{"formula": "Ru(cymene)(tmm) adsorbed on Ru(0001) precovered with 1.9 tmm per nm²", "case": "1.59 nm² cell, cymene: p-cymene, tmm: trimethylenemethane", "xc": "r2SCAN+rVV10//rev-vdW-DF2", "remark": "the same calculation in rev-vdW-DF2 missed its lab check on clean surfaces", "adsorption energy (negative if bound) [eV]": -1.19}
{"formula": "amorphous oxide with a metal composition of In:Ga:Zn = 2:1:2", "case": "O atom (bonded to 2 In and 2 Zn; 2.67 Å from the defect) at an O vacancy holding two H (charge +2; as one H on metal and a hydroxyl; the missing O was bonded to 2 In and 1 Zn; nearest metals In at 1.8 Å, Zn at 2.5 Å, Zn at 2.7 Å, In at 2.8 Å and Zn at 3.2 Å)", "xc": "r2SCAN", "remark": "not checked against measurements; a learned potential made the glass; the structure isn't a minimum in HSE06; includes a lasting rearrangement of the glass; without the cell's charged background, about 0.2 eV higher per unit of positive charge; with the core hole its sign may differ", "initial-state O 1s binding-energy shift (relative to its element's mean in the defect-free film) [eV]": 0.23, "initial-state O 1s binding-energy shift (relative to the same atom without the defect) [eV]": 0.39}